Formula & Symmetry & Case & Theory & Remark & Result \\
\hline
Mg2NiS4 & Imma & - & SCAN & - & average DOS within approximately ±0.4 eV of the Fermi level 0.444 states/eV per atom \\
ZrTiO4 & Pmmm & -1.2% uniaxial strain along [010] & SevenNet-l3i5 (machine-learned potential) & - & volume per atom 12.0 Å³/atom \\
C3H3BrN2O3 & P21/m & +1% (100) biaxial strain & HSE06+D3 & - & distance from O to its farthest first-shell neighbor 1.440 angstrom; strain perpendicular to the (100) plane -0.960 % \\
ordered PbHf0.6Ti0.4O3 & R3m & P = 5 GPa & HSE06 & - & calculated energy band gap 3.83 eV \\
Sc5SiSe4S & C2/m & -3% biaxial strain in the (001) plane, other dimensions held & r2SCAN & - & average DOS within approximately ±0.4 eV of the Fermi level 0.217 states/eV per atom; total energy per atom referenced to zero strain 25.81 meV/atom; average in-plane stress (σ_xx + σ_yy)/2 (tensile > 0) -6.709 GPa \\
PtS2F2 & C2/m & - & N12-SX & - & calculated energy band gap 0.00 eV \\
C30H18 & P21/c & P = 2 GPa & r2SCAN+rVV10 & - & electron band mass 1.79 m_e \\
MnCo2InN & P4/mmm & +1.6% uniaxial strain along [001], other dimensions held & PBEsol+DMFT & - & max. long-lived d moment (PM state) 2.807 Bohr magnetons; largest instantaneous d-electron local moment 3.132 Bohr magnetons \\
GeH3Cl & Cmc21 & at 1 GPa & GLLB-SC & doubtful & m_h* (harmonic average over directions) 1.454 m_e \\
CdPb4Te5 & I4/mmm & - & HSE06 & - & density 7.846 g cm⁻³; avg. NN distance r_NN 3.112 angstrom; a-axis lattice constant 4.573 angstrom; c 31.96 angstrom; mean distance d_avg of the 6 nearest atoms from the Te site 3.222 angstrom \\
BaHfTa2O8 & P-3m1 & - & CHGNet 0.3.0 (machine-learned potential) & - & VRH shear modulus G 9.20 GPa; VRH Young's modulus 25.94 GPa; elastic stiffness c11 76.97 GPa; elastic stiffness c12 58.28 GPa; elastic stiffness c13 26.84 GPa; elastic stiffness c33 66.07 GPa \\
TiTcNiAl & F-43m & - & PBEsol+DMFT & - & max. long-lived d moment (PM state) 0.058 Bohr magnetons; largest instantaneous d-electron local moment 1.582 Bohr magnetons \\
SrAg2C2O6 & P-3 & - & HSE06 & - & calculated energy band gap 4.03 eV \\
FeCoNi14 & Amm2 & - & EAM (force field) & - & VRH shear modulus G 73.91 GPa; VRH Young's modulus 192.7 GPa; ν (Hill average) 0.304; polycrystalline longitudinal elastic wave velocity v_l 5.445 km/s; isotropic aggregate V_S 2.891 km/s; Debye characteristic temperature from elastic data 432.6 K \\
Ge3Sn4C3 & R3m & - & PET-MAD-S 1.6 (machine-learned potential) & - & formation enthalpy 0.66 eV atom⁻¹ \\
Ta5WFe4 & P4/mmm & P = 3 GPa & PBEsol & - & volume per atom 14.3 Å³/atom \\